Calculated properties

optB88-vdW run on tetragonal Cu3AsTe4 (I-42m) finished: electronic DOS in a window of about ±0.2 eV centered on the Fermi energy = 0.391 states/eV per atom
LAK run on trigonal LaYGeN2O2 (P3m1) finished: enthalpy of formation = -1.99 eV per atom
r2SCAN+D3(BJ) run on BaPb2 (P-3m1) (remark: doubtful: it includes the strain energy of another functional's geometry) finished: enthalpy of formation = -0.66 eV per atom
PET-OMat-S (machine-learned potential) run on CaIrInSn (Cmc21), at 2 GPa finished: V/N = 22.3 A^3/atom
r2SCAN+D3(BJ) run on trigonal PoSbBr (P3m1) finished: elastic stiffness constant C13 = 17.00 GPa, elastic stiffness constant C33 = 36.10 GPa, elastic stiffness constant C44 = 14.87 GPa, Poisson's ratio from the Hill-averaged bulk and shear moduli = 0.266
PET-OMat-S (machine-learned potential) run on LaZn3Al (I4mm), -1.6% uniaxial strain along [110] finished: V/N = 20.0 A^3/atom
DFT (r2SCAN) run on hexagonal KCdCO3H (P-6m2) (remark: doubtful) finished: harmonic average of the effective mass of holes over crystal directions = 4.050 mₑ
HSE06+BSE run on cubic xenon (Xe) (Fm-3m) finished: Eb (lowest direct exciton) = 1.550 eV, lowest bright exciton energy = 5.833 eV, 589 nm refractive index with excitonic contributions included = 1.604; vs expt.: Xe (solid, Fm-3m): exciton binding energy = 1 eV (Frenkel exciton, gap minus lowest exciton energy), refractive index = 1.443 (at 546.1 nm, solid at the triple point)
hybrid DFT (HSE06) run on tetragonal La2Ir3NiP4 (P-4m2) finished: electronic DOS in a window of about ±0.2 eV centered on the Fermi energy = 0.338 states/eV per atom
DFT (r2SCAN) run on orthorhombic tungsten disilicide (WSi2) (Pnma), (001) plane strained biaxially by -0.8% finished: unit-cell edge length a = 6.021 Å, unit-cell edge length b = 3.314 Å, c = 8.384 Å, mass density = 9.530 g/cm³, mean nearest-neighbor separation = 2.484 Å, minimum first-shell distance around Si = 2.396 Å; vs expt.: unstrained WSi2 (C11b, I4/mmm): density = 9870 kg/m³
DFT (r2SCAN) run on BeZnHg3Te5 (Pm), -1% biaxial strain in the (001) plane finished: E_strain = 1.623 meV/atom, average in-plane stress (tensile positive) = -0.804 GPa
PET-MAD-S 1.6 (machine-learned potential) run on monoclinic In2B3P4Sb (Cm) finished: V/N = 17.6 A^3/atom
DFT (PBEsol) run on cubic Laves phase lanthanum dialuminide finished: electronic DOS in a window of about ±0.2 eV centered on the Fermi energy = 0.642 states/eV per atom, G_VRH = 48.33 GPa, Hill Young's modulus EH = 118.4 GPa, elastic stiffness constant C11 = 145.9 GPa, elastic stiffness constant C12 = 34.45 GPa, elastic stiffness constant C44 = 43.93 GPa; vs expt.: C11 = 144 GPa
DFT (PBEsol) run on monoclinic Sn4Zn3PbSe2Te6 (Pm) finished: V/N = 28.9 A^3/atom
DFT (PBE) run on LuMn4FeAl7 (Imm2) finished: largest atomic spin magnetic moment = 1.840 Bohr magnetons
DFT (r2SCAN) run on tetragonal TiGeSe (P4/nmm) finished: unit-cell edge length a = 3.603 Å, c = 7.900 Å, mass density = 6.458 g/cm³, mean nearest-neighbor separation = 2.654 Å, minimum first-shell distance around Ti = 2.707 Å, longest center-to-vertex distance in the Ti coordination polyhedron = 2.841 Å
DFT (r2SCAN) run on hexagonal ScPdSn (P-62m), uniaxial strain ∥ [0001]: +1% finished: unit-cell edge length a = 7.491 Å, c = 3.624 Å, mass density = 7.640 g/cm³, mean nearest-neighbor separation = 2.804 Å, minimum first-shell distance around Pd = 2.736 Å, longest center-to-vertex distance in the Pd coordination polyhedron = 2.944 Å; vs expt.: unstrained ScPdSn (Fe2P type, P-62m): a = 7.471, c = 3.62 Å
PBEsol+DMFT run on tetragonal Mn2FeNi3 (P4/mmm) finished: highest long-lived on-site d-electron moment in the paramagnetic (PM) phase = 2.304 Bohr magnetons, largest instantaneous d-shell magnetic moment = 2.866 Bohr magnetons
rVV10 run on SiSb4Se7 (P-3m1), on the lattice of SiBi4Se7 finished: compression modulus = 27 GPa
hybrid DFT (HSE06) run on cubic LaAgZn2 (Fm-3m) finished: elastic stiffness constant C44 = 15.82 GPa, Poisson's ratio from the Hill-averaged bulk and shear moduli = 0.375, vL (polycrystal) = 3.386 km s⁻¹, polycrystalline shear wave velocity = 1.516 km s⁻¹, ΘD (elastic) = 184.1 K
hybrid DFT (HSE06) run on trigonal GaAl3SbAs3 (P3m1) (remark: doubtful: it includes the strain energy of another functional's geometry) finished: enthalpy of formation = -0.47 eV per atom
DFT (PBEsol) run on rhombohedral Ru3PtAl4 (R-3m), (0001) plane strained biaxially by +1.5% (remark: doubtful: the average over energy may be far from the value at the Fermi level itself, and can even change the other way) finished: electronic DOS in a window of about ±0.2 eV centered on the Fermi energy = 0.415 states/eV per atom
SCAN run on orthorhombic Ca2Ga6SiGe (Amm2) finished: electronic DOS in a window of about ±0.2 eV centered on the Fermi energy = 0.236 states/eV per atom
r2SCAN+D4 run on cubic Cu4Sb6N12O (I-43m) finished: electronic DOS in a window of about ±0.4 eV centered on the Fermi energy = 0.659 states/eV per atom